Calculated properties

r2SCAN-L run on Hf₃IrRu₂ (space group P4/mmm, no. 123), neutral Hf-site vacancy (VHf) (next to 8 Ru), supercell of 24 atoms finished: electronic DOS in a window of about ±0.4 eV centered on the Fermi energy = 0.296 states/eV per atom